When Pt₂Te₃ (R3̄m) is calculated with HSE06+D3(BJ), the DOS near E_F (about ±0.4 eV) is 0.204 states/eV per atom.
We ran SOGGA on Ca at the Pt position in Ti₃Pt (Pm3̄n) (1 in 8) and found that its DOS near E_F (about ±0.4 eV) is 1.192 states/eV per atom.